DFT results

| formula | case | method | remark | d<sub>min</sub>(Pt–O), q = +5 [Å] | d<sub>min</sub>(Pt–O), q = +4 [Å] | d<sub>min</sub>(Pt–O), q = +3 [Å] | d<sub>min</sub>(Pt–O), q = +2 [Å] | d<sub>min</sub>(Pt–O), q = 0 [Å] | d<sub>min</sub>(Pt–O), q = -2 [Å] |
|---|---|---|---|---|---|---|---|---|---|
| antiferroelectric PbZrO<sub>3</sub> | platinum interstitial defect (Pt<sub>i</sub>) | DD-RSH-CAM | this charge state isn't settled | 2.02 | 2.02 | 2.01 | 2.02 | 2.03 | 2.24 |